Compound	Space group	Method	Remark	Result
Na2MgHfP2O12S	Cc	PBE0	without LO-TO splitting	highest zone-center phonon 1316 cm⁻¹
Pt2HgTe3	P-3m1	r²SCAN+rVV10, with independent particles	-	film's extinction coefficient k at 365 nm 2.66; film's refractive index n at 365 nm 1.95
Ga2Sc4O	I4/mmm	PBEsol	-	volume 18.0 Å³ per atom
AlCd2CuTe4	I-4	HSE06	-	calculated band gap 1.79 eV